First-principles data

At the DFT (PBEsol) level, a substitutional Cr atom in cubic diamond (C) (neutral defect with 2 unpaired electrons) (remark: from a small supercell, whose images affect the defect strongly) shows a nearest-neighbor Cr–C distance (4 C atoms) of 1.77 angstrom and a Cr–C bond-stretching force constant (4 nearest C neighbours) of 28.1 eV/Å².